Calculated properties

C$_{12}$H$_{24}$INaO$_6$ in R-3, rhombohedral | HSE06 hybrid DFT | computed bandgap 5.7 eV
Rb4P2Se9 in C2/c | r2SCAN+rVV10 | computed bandgap 1.8 eV
Ba4Ge2Te5Se3 in P1 | HSE06 hybrid DFT | computed bandgap 1.5 eV
Ti$_3$CNS in P-3m1, trigonal | HSE06 hybrid DFT | computed bandgap 0.0 eV
Rb3AgPd2F9 in P-3m1 | HSE06 hybrid DFT | computed bandgap 0.0 eV
Li3LuSb2 in P-3m1, #164 | HSE06 hybrid DFT | computed bandgap 0.2 eV
Ba$_2$InBiP in P2$_1$/m, monoclinic | r2SCAN+rVV10 | computed bandgap 0.0 eV
Sn$_2$SiS$_4$ in P2$_1$/m, monoclinic | HSE06 hybrid DFT | computed bandgap 2.0 eV [measured: Sn2SiS4 (monoclinic, P21/c): band gap = 2.0 eV]
C$_{11}$H$_9$ClO$_4$ in P2$_1$, monoclinic | r2SCAN+rVV10 | computed bandgap 2.2 eV
NaNi$_4$S$_2$ in Cmmm, orthorhombic | r2SCAN meta-GGA | computed bandgap 0.0 eV
Cs$_3$Li$_2$YBr$_9$ in P-3m1, trigonal | HSE06 hybrid DFT | computed bandgap 0.0 eV
Cs$_2$BaPbSb$_2$ in Pmc2$_1$, orthorhombic | HSE06 hybrid DFT | computed bandgap 0.7 eV
CaRe$_3$(OH)$_3$S$_4$·3H$_2$O in P-3, trigonal | HSE06 hybrid DFT | computed bandgap 3.5 eV
LiTb2CuO2Se2 in P-4m2 | HSE06 hybrid DFT (remark: 4f levels left out) | computed bandgap 2.9 eV
Cu(SeO$_2$)$_2$(AsF$_6$)$_2$ in C2, monoclinic | HSE06 hybrid DFT | computed bandgap 3.9 eV
NaRhBr4 in C2/m | HSE06 hybrid DFT | computed bandgap 2.0 eV